First-principles data

ordered Sc2Cd0.5Zn0.5O4 (F-43m) | HISS | calculated widest gap near the Fermi level 5.765 eV | calculated gap between filled and empty levels 5.765 eV
Rb2TeSe2 (Cc), neutral Te-site vacancy (VTe), supercell of 30 atoms | r2SCAN | mean outward shift of the defect site's first shell of neighbours 0.515 Å | largest shift of a host atom 0.604 Å
CaFeIrP2 (I-4m2), Sb substituting for P, 1 in 10 | LDA (remark: doubtful: it includes the strain energy of another functional's geometry) | substitution energy 2.9 eV
In3Sc2Y3N8 (C2/m) | PBEsol | calculated widest gap near the Fermi level 1.267 eV | calculated gap between filled and empty levels 1.267 eV